HSE06-D3(BJ)//r2SCAN+rVV10 predicts that the reaction Ga-N-H* + TaCl5 → Ga-N-TaCl4* + HCl (next cycle's ligand exchange; following N-H* + GaMe3 → N-GaMe2* + CH4 and then N-GaMe2* + NH3 → N-GaMe(NH2)* + CH4 and then N-GaMe(NH2)* + NH3 → N-Ga(NH2)2* + CH4; the grafted Ga is bonded to one N and one NH2 of the surface) on β-Si3N4(0001) with 6.0 NH2 and 6.0 NH per nm² (1.50 nm² cell) (remark: r2SCAN+rVV10 missed its lab check on barriers) has an Ea from an intermediate of 0.73 eV, an energy of the transition state with respect to the infinitely separated reactants of -1.75 eV, a backward barrier from an intermediate of 0.52 eV and an overall kinetic barrier (largest E_later − E_earlier over all pairs of states, counting desorption) of 1.10 eV.
HSE06-D3(BJ)//r2SCAN+rVV10 with a ωB97M-V cluster correction predicts that the reaction Ge-H* + Si2Cl6 → Ge-Si(SiCl3)Cl2* + HCl (ligand exchange on a hydrogen-ended surface; SiCl3 = trichlorosilyl) on Ge(111), with one H on each top Ge atom (1.25 nm² cell) (remark: not checked against measurements) has an activation energy from the adsorbed state of 2.39 eV, a TS energy vs. separated reactants of 1.86 eV, a reverse barrier from the adsorbed products of 1.90 eV and an overall kinetic barrier for reaction and desorption (largest cumulative climb between any state and a later one) of 2.39 eV.
rev-vdW-DF2//r2SCAN+rVV10 predicts that the reaction O-H* + SiH3(NEt2) → O-SiH3* + HNEt2 (first ligand exchange) on α-cristobalite SiO2(101) with 4.9 single silanols per nm² (1.63 nm² cell) (remark: r2SCAN+rVV10 missed its lab check on barriers) has an activation energy from the adsorbed state of 0.24 eV, an energy of the transition state with respect to the infinitely separated reactants of -0.57 eV, a reverse barrier from the adsorbed products of 0.71 eV and an overall kinetic barrier (largest E_later − E_earlier over all pairs of states, counting desorption) of 0.70 eV.
r2SCAN+rVV10 gives the etch step (*Br)(*P)GaBr2 → the surface without it + GaBr3(g) (GaBr3 leaving; once the site has reacted with 3 Br2) on (110)-oriented GaP with a clean surface (1.25 nm² cell) (remark: not checked against measurements; no saddle was found) a barrier height of 1.14 eV and an overall barrier height with desorption, max(Ej − Ei) for state j after state i of 1.14 eV.